Simulation summary

GGA-PBEsol gives Si2W (I4/mmm) (C11b-type, stress-relaxed (110)[1-11] shear, constant hydrostatic P = 8 GPa, stress and strain referenced to the unsheared crystal at P) a true shear stress τ at γ = 1.4% of 2.96 GPa, a true shear stress τ at γ = 3.5% of 7.33 GPa, a true shear stress τ at γ = 7% of 14.1 GPa, a true shear stress τ at γ = 10.5% of 20.0 GPa, a true shear stress τ at γ = 14% of 24.9 GPa and a true shear stress τ at γ = 17.5% of 28.5 GPa.
RPBE gives Ge (Fd-3m) (under (110)[001] shear, all other stress components relaxed) a true shear stress τ at γ = 1.4% of 0.73 GPa, a true shear stress τ at γ = 3.5% of 1.82 GPa, a true shear stress τ at γ = 7% of 3.55 GPa, a true shear stress τ at γ = 10.5% of 5.15 GPa, a true shear stress τ at γ = 14% of 6.69 GPa and a true shear stress τ at γ = 17.5% of 7.93 GPa.